Calculated properties

C₁₂H₈CdN₂O₅ (P1̄) by r2SCAN+rVV10 => electric field gradient Vzz at Cd 11.8 ×10²¹ V/m², ηQ(Cd) 0.74